First-principles data

DFT-r2SCAN run on MnCa2I6, sheet finished: ionization potential = 6.53 eV